1. alpha-P3N5 in C2/c: r²SCAN with HSE06 band edges p-type pinning energy E_pin(p) − E_VBM 0.10 eV, depth of the n-type pinning level below EC 0.95 eV
2. HgCd3Se4 in P-43m: r²SCAN+rVV10 with HSE06 band edges p-type pinning energy E_pin(p) − E_VBM -0.10 eV, depth of the n-type pinning level below EC -0.62 eV
3. P2O5 in Fdd2: r²SCAN with HSE06 band edges (remark: only lower bounds) p-type pinning energy E_pin(p) − E_VBM 1.19 eV
4. Cu2ZrTe3 in C2/m: r²SCAN+rVV10 with HSE06 band edges p-type pinning energy E_pin(p) − E_VBM -0.68 eV, depth of the n-type pinning level below EC -0.02 eV